Computed values

Q: What does PBEsol give for an ordered MgSe0.5Te0.5(1 1 0) slab [P4/mmm] (slab thickness = 8.6 Å)?
A: The IP is 5.25 eV.

Q: What does rVV10 give for a sheet of NbMoS3Se [Cm] (1 layer)?
A: The IP is 5.90 eV.

Q: What does r2SCAN give for the (11-20) surface of RbKZn2P2 [P-3m1] (6.1 Å film)?
A: The IP is 3.95 eV.

Q: What does HSE06 give for a LiNaTe(0 1 0) slab [Pnma] (slab thickness = 9.1 Å)?
A: The IP is 5.06 eV.

Q: What does HSE06 give for neutral Cr_Li in a sheet of Br4CrLi (36-site supercell) (remark: doubtful)?
A: The IP is 6.54 eV.

Q: What does WC give for a Cl6Cs2Mn(1 1 0) slab [Fm-3m] (slab thickness = 10.7 Å)?
A: The IP is 6.43 eV.

Task: estimate the HISS+SOC result for an isolated sheet of ordered MoS0.5Se1.5 (remark: doubtful).
Answer: IP 6.13 eV

Q: What does HSEsol give for the (010) surface of MnBiSe2Br [Pnma] (8.0 Å film) (remark: not the ground state)?
A: The IP is 5.98 eV.